MgCd<sub>2</sub>Zn<sub>2</sub>S<sub>5</sub> (space group Imm2, orthorhombic), -1% biaxial strain in the (001) plane by DFT-HSE06 (remark: without LO-TO splitting) => highest zone-center phonon 395 cm⁻¹
NaAgAsCl<sub>6</sub> (space group C2, monoclinic) by DFT-r2SCAN => density 3.004 g/cm³, mean distance to the nearest neighbour 2.449 Å, lattice constant a 6.912 Å, lattice constant b 11.14 Å, β of the conventional cell 95.49 °
WRh<sub>5</sub> (space group P-62m, hexagonal) by PET-OMAD-S (machine-learned potential) => bulk modulus 304 GPa
PtPdNi2Si2 (space group P3m1) by DFT-r2SCAN => phonon-limited resistivity at 300 K 12.2 μΩ cm